PET-MAD-S 1.6 (machine-learned potential) gives Cd2SeTe (space group P3m1) (+3% biaxial strain parallel to (0001)) an energy relative to the unstrained cell of 12.04 meV/atom and a mean in-plane stress, positive in tension of 1.948 GPa. MACE-MPA-0 (machine-learned potential) gives Zn3Mg2O5 (space group Cm) (+1.2% biaxial strain parallel to (001)) an energy relative to the unstrained cell of 1.573 meV/atom and a mean in-plane stress, positive in tension of 1.673 GPa. DFT (PBEsol) gives Ti5Mo2C3N4 (space group Imm2) (+1.5% biaxial strain in the (100) plane) an energy relative to the unstrained cell of 8.287 meV/atom and a mean in-plane stress, positive in tension of 8.958 GPa. PBEsol+D3(BJ) gives GaInAsSb (space group Pmm2) (+1.5% biaxial strain parallel to (010)) an energy relative to the unstrained cell of 3.935 meV/atom and a mean in-plane stress, positive in tension of 1.639 GPa.